Ruddlesden-Popper Sr5Ti4O13, (001) film at -0.5% biaxial strain, space group Ccce, the ideal Ruddlesden-Popper cell's axes a ≤ b, single domain at 0 K and fixed strain by DFT (PBEsol) (remark: the same calculation in r2SCAN+rVV10 missed its lab check) → out-of-plane dielectric constant between fields of ±1 MV/cm 55.2, induced out-of-plane polarisation at a field of 1 MV/cm 4.80 μC cm⁻², energy-storage density W at 1 MV/cm normal to the film 2.38 J/cm³
elementary step *SiClN(C(CH3)(NCH(CH3)2))(CH(CH3)2) → *iPr-amd + *SiCl on δ-Ni2Si(100) (Ni-terminated, axes b < a < c), iPr-amd: N,N'-diisopropylacetamidinate by harmonic transition-state theory on optB88-vdW//rev-vdW-DF2 (remark: the same calculation in rev-vdW-DF2 missed its lab check on barriers) → base-10 logarithm of the forward reaction rate constant in s⁻¹ at 200 °C 5.9, base-10 logarithm of the forward reaction rate constant in s⁻¹ at 300 °C 7.1, base-10 logarithm of the forward reaction rate constant in s⁻¹ at 400 °C 7.9, base-10 logarithm of the per-site reverse rate constant in s⁻¹ at 300 °C and unit coverages 7.4
AlN in P63mc, ordered alloy with Si substituting for 1 of 8 Al atoms, wurtzite, charge-neutral Al7SiN8 supercell, space group P3m1, uniaxial tension along [0001], other stress components relaxed by DFT (r2SCAN) (remark: run without spin, though a magnetic state lies lower at the highest stress) → shortest interatomic distance d(Al–N) at the highest stress for pairs that were neighbours before straining 1.88 Å, maximum Al–N bond length at peak stress (bonds as defined in the unstrained crystal) 2.24 Å, shortest interatomic distance d(Si–N) at the highest stress for pairs that were neighbours before straining 1.78 Å, maximum Si–N bond length at peak stress (bonds as defined in the unstrained crystal) 1.88 Å
SiO2 in P3121, α-quartz structure, in biaxial tension in (11-20), equal strains in the plane, free along its normal by DFT (r2SCAN) → strain energy at 0.8% biaxial strain 0.5 meV atom⁻¹, strain energy at 2% biaxial strain 3.3 meV atom⁻¹, strain energy at 4% biaxial strain 13.3 meV atom⁻¹, strain energy at 4.5% biaxial strain 17.0 meV atom⁻¹, strain energy at 5% biaxial strain 21.1 meV atom⁻¹, strain energy at 6% biaxial strain 31.4 meV atom⁻¹
slab model of the monoclinic ZrO2 (001) surface (P21/c, free-standing, 6 cation layers), 1 × (O → 2 F) per face per cell, cell area 27 Å² by r2SCAN+rVV10 (remark: not checked against measurements) → out-of-plane distance between metal-ion layers 1 and 2, numbered from each free surface and averaged over the two 2.608 Å, out-of-plane distance between metal-ion layers 2 and 3, numbered from each free surface and averaged over the two 2.623 Å, out-of-plane distance between metal-ion layers 3 and 4, numbered from each free surface and averaged over the two 2.620 Å
Pca2₁ ZrO2 with 9.38% Pb on cation sites, compensated by vacancies on 4.69% of O sites, no applied stress, random alloy modelled by one Zr29Pb3O61 SQS, single-domain, axis convention: 1 the longest axis, 3 parallel to P on the fluorite-referenced branch by DFT-LDA (remark: not checked against measurements) → second-order elastic constant C11 324 GPa, second-order elastic constant C22 283 GPa, second-order elastic constant C33 299 GPa, second-order elastic constant C23 91 GPa, second-order elastic constant C13 102 GPa, second-order elastic constant C12 123 GPa
product complex of the gas-phase protolysis RhCp(CO)2 + HCl → RhCl(CO)2 + CpH, total electron spin 0 by ωB97X-D3(BJ) → H-C internuclear distance for the bond formed in going from reactants to products 1.10 Å, MBO of the H–C bond that forms in the reaction 0.92
a-In–Ga–Zn–O with cation ratio In:Ga:Zn = 1:1:2, Zn atom (bonded to 4 O; 2.40 Å from the defect) at interstitial H (charge +1; as a hydroxyl; nearest metals Zn at 2.4 Å, Zn at 2.6 Å, Zn at 2.9 Å, In at 2.9 Å and In at 3.4 Å) by DFT (r2SCAN) (remark: such values missed their lab check; a learned potential made the glass) → QCC C_Q for Zn-67 23.1 MHz, η (EFG) 0.56
gas-phase dissociative ionization e⁻ + AlH(SiMe3) → AlH + SiMe3⁺ + 2 e⁻ by PBE0-D3(BJ)//ωB97X-D3(BJ) (remark: not checked against measurements) → thermochemical threshold at 0 K 7.88 eV
bare Ru(0001) versus amorphous SiO2 with 4.1 OH per nm², initial uptake of (ethylcyclopentadienyl)(pyrrolyl)ruthenium with no inhibitor, precursor at 10 Pa by transition-state theory on rev-vdW-DF2//r2SCAN+rVV10 (no better than guessing on published processes) (remark: this method missed its lab check on sticking probabilities; first steps on ideal surfaces, not a film's selectivity; one patch of a glass that a learned potential made; the limits are for a further step that takes 1 s or no time; the slab has a lower form; this approach missed its lab check on selectivity; uptake on Ru(0001) may be too high; uptake on SiO2 is rough) → lower bound on the orders of magnitude by which uptake is faster on Ru(0001) than on SiO2 at 150 °C 0.0, upper limit of the common logarithm of the uptake rate on Ru(0001) divided by that on SiO2, 150 °C 6.9
gas-phase oxidative addition Ir(C2H4)Cp + Si2H6 → Ir(C2H4)(SiH3)2Cp by ωB97M-V//ωB97X-D3(BJ) (remark: this method missed its lab check on transition metals' reaction enthalpies) → enthalpy of reaction at 298 K -296.2 kJ/mol, ΔG_rxn (100 °C, 1 bar) -228.6 kJ/mol, ΔG_rxn (200 °C, 1 bar) -210.3 kJ/mol, ΔG_rxn (300 °C, 1 bar) -192.1 kJ/mol, ΔG_rxn (400 °C, 1 bar) -174.0 kJ/mol
reaction Rh(acac)(cod)* → Rh(CH3C(O)CHC(CH2)O)(cod)* + H* on Rh(111) precovered with 5.1 H per nm², 1.57 nm² cell, acac: acetylacetonate, cod: 1,5-cyclooctadiene by r2SCAN+rVV10//rev-vdW-DF2 (remark: the same calculation in rev-vdW-DF2 missed its lab check on clean surfaces' barriers; any barrier to entering the layer is left out; the slab's lower magnetic state isn't used) → apparent activation barrier, referenced to the gas-phase reactant -2.90 eV